Within HSE06 hybrid DFT, PmPbKBr6 (P-31c, trigonal) (remark: 4f levels left out) is found to have a theoretical minimum direct band gap of 5.06 eV.
Within r2SCAN+U, BaAcMnO4 (I4mm) is found to have an absolute value of eQV_zz/h at the manganese nucleus of 4.98 MHz, a highest-frequency Mn NQR line of 1.49 MHz, an actinium electric field gradient (V_zz) of -20.5 ×10²¹ V/m² and an EFG asymmetry parameter η at the Ac site of 0.00.
Within r2SCAN meta-GGA, AuPt2Sc5 (Pbam, orthorhombic) is found to have a DOS at E_F of 0.98 per eV per atom.
SrZrPt2Ga2 (P-3m1) was studied in r2SCAN meta-GGA, where its absorption cross section per unit volume of a small sphere in water from 400 to 700 nm equals 15 μm²/μm³ and its absorption cross section per unit volume of a small sphere in water from 700 to 1350 nm equals 6.8 μm²/μm³.